{"formula": "fluorinated monoclinic HfO2(001) with 7.6 × 10¹⁴ bridging F atoms/cm²", "case": "F atom (bonded to Hf of the surface; F-surface Hf 1.90 Å) of reacted NF3 (split into NO (with O from the slab, with no bond to the surface) and 3 × F (on Hf)), adsorbate coverage of 0.95 per nm²", "xc": "HSE06 ΔSCF on r2SCAN+rVV10 geometries", "remark": "its lab check passed, but had no case like this; one of several forms of this termination; the surface is metastable, as it has a lower form; other products may be lower", "core-level F 1s binding energy (from the vacuum level of the adsorbate-free surface, calibrated to one measured line) [eV]": 689.70}